the reaction AlH(N(CH3)3)* → Al(N(CH3)3)* + H* on Ir(111)
functional: rev-vdW-DF2
remark: this method missed its lab check; a bond is so stretched that an adsorbate may be little more than its pieces
activation barrier relative to the adsorbed reactant: 0.14 eV

surface reaction CHCHCCH2O_ads → CCHCCH2O_ads + H_ads on single-crystal Ru(10-11)
functional: optB88-vdW//rev-vdW-DF2
remark: the same calculation in rev-vdW-DF2 missed its lab check
activation barrier relative to the adsorbed reactant: 0.80 eV

dissociation of Mo(N(CH3)2)2* into Mo(N(CH3)2)* and N(CH3)2* on Mo(321)
functional: rev-vdW-DF2
remark: this method missed its lab check
activation barrier relative to the adsorbed reactant: 0.38 eV

the reaction Rh(acac)3* → Rh(CH3C(O)CHC(CH2)O)(acac)2* + H* on Rh(111), acac: acetylacetonate
functional: rev-vdW-DF2
remark: this method missed its lab check
activation barrier relative to the adsorbed reactant: 0.39 eV
apparent activation energy relative to the gas-phase reactant: -2.05 eV

SiCl3CH2CHCH2* → SiCl2CH2CHCH2* + Cl* on the Si-terminated CoSi2(111) surface
functional: optB88-vdW//rev-vdW-DF2
remark: the same calculation in rev-vdW-DF2 missed its lab check
activation barrier relative to the adsorbed reactant: 1.01 eV
apparent activation energy relative to the gas-phase reactant: 0.30 eV

CH2OH* → HCHO* + H* on the Al-terminated Al3Ta(110) surface
functional: RPBE//rev-vdW-DF2
activation barrier relative to the adsorbed reactant: 0.67 eV